First-principles data

crystal, case, theory, remark, C_Q (e²qQ/h) of ¹⁷O [MHz], asymmetry parameter of the nuclear quadrupole interaction
"InGaZnO4 (amorphous, quench rate = 270 K/ps)", "O atom (bonded to 2 In and 1 Ga at 2.01 to 2.23 Å), defect-free, quenched sample 6", r²SCAN, such values missed their lab check; a learned potential made the glass, 1.54, 0.59